{"formula": "the reaction MoH2Cp2* → MoH2(cyclo[CCHCHCHCH])(Cp)* + H* on Mo(321) precovered with 10.8 NH per nm²", "case": "1.67 nm² cell", "xc": "harmonic transition-state theory on r2SCAN+rVV10//rev-vdW-DF2", "remark": "the same calculation in rev-vdW-DF2 missed its lab check on clean surfaces' barriers; a pose with a barely broken bond is lower; an adsorbed state may be short-lived; may be too fast, as any rise to the separated fragments isn't counted", "log10 of the rate constant of the forward reaction in s⁻¹ at 200 °C": 7.6, "log10 of the rate constant of the forward reaction in s⁻¹ at 300 °C": 8.3, "log10 of the rate constant of the forward reaction in s⁻¹ at 400 °C": 8.8}
{"formula": "elementary step AlH(CH3)2* → Al(CH3)2* + H* on the Al/Ni-terminated NiAl(110) surface precovered by 3.0 Me-amd nm⁻²", "case": "1.64 nm² cell, Me-amd: N,N'-dimethylacetamidinate", "xc": "harmonic transition-state theory on optB88-vdW//rev-vdW-DF2", "remark": "the same calculation in rev-vdW-DF2 missed its lab check on clean surfaces' barriers", "log10 of the rate constant of the forward reaction in s⁻¹ at 200 °C": 12.8, "log10 of the rate constant of the forward reaction in s⁻¹ at 300 °C": 12.8, "log10 of the rate constant of the forward reaction in s⁻¹ at 400 °C": 12.8, "lg(k_rev/s⁻¹) at 300 °C, site-normalised, unit coverages": 7.9, "log10 of the reactive sticking probability at 300 °C, assuming no blocking by the layer": 0.0}
{"formula": "SiF3CH3* → CH3* + SiF3* step on the Si-terminated ZrSi2(021) slab (bulk axes ordered c < a < b)", "xc": "harmonic transition-state theory on RPBE//rev-vdW-DF2", "remark": "the reactant is unbound in this method, so this means little", "log10 of the rate constant of the forward reaction in s⁻¹ at 200 °C": -7.9, "log10 of the rate constant of the forward reaction in s⁻¹ at 300 °C": -4.6, "log10 of the rate constant of the forward reaction in s⁻¹ at 400 °C": -2.2}
{"formula": "CH3C(O)2CHC(CH3)O* → CH3C(CH)O* + CH3C(O)O* on Pt(111)", "xc": "harmonic transition-state theory on optB88-vdW//rev-vdW-DF2", "remark": "the same calculation in rev-vdW-DF2 missed its lab check on barriers", "log10 of the rate constant of the forward reaction in s⁻¹ at 200 °C": 11.9, "log10 of the rate constant of the forward reaction in s⁻¹ at 300 °C": 12.1, "log10 of the rate constant of the forward reaction in s⁻¹ at 400 °C": 12.2, "lg(k_rev/s⁻¹) at 300 °C, site-normalised, unit coverages": -2.6}